Calculated properties

TaNb2W8 in C2/m, (100) surface, 7.8 Å film by r²SCAN+rVV10 → specific surface energy 3.83 J m-2
tetragonal AuPtCa2 in P4/mmm, (110) slab, 5.0 Å thick film by MACE-MPA-0 (machine-learned potential) → specific surface energy 0.58 J m-2
hexagonal Al3CoTa2 in P63/mmc, (10-10) slab, 8.8 Å thick film by HSE06 (remark: doubtful: it includes the strain energy of another functional's geometry) → specific surface energy 2.20 J m-2
rhombohedral Al2CuNi2 in R3m, (11-20) slab, 8.0 Å thick film by HSE03 (remark: doubtful: it includes the strain energy of another functional's geometry) → specific surface energy 1.59 J m-2
MgLaAu4Zn2 in R-3m, (10-10) surface, 5.1 Å film by r²SCAN+SOC (remark: doubtful: it includes the strain energy of another functional's geometry) → specific surface energy 0.94 J m-2
rocksalt InSe in Fm-3m, (001) slab, 11.6 Å thick film by vdW-DF-cx (remark: doubtful: it includes the strain energy of another functional's geometry) → specific surface energy 0.39 J m-2
tetragonal CuPd8 in I4/mmm, (110) slab, 5.8 Å thick film by HSE06 (remark: doubtful: it includes the strain energy of another functional's geometry) → specific surface energy 1.45 J m-2
orthorhombic RhIr5 in Amm2, (110) slab, 4.6 Å thick film by HSE06 (remark: doubtful: it includes the strain energy of another functional's geometry) → specific surface energy 2.85 J m-2